At the DFT (PBE) level, BaCo2As4 (Fddd, #70) shows a mean atomic volume of 21.4 Å³/atom.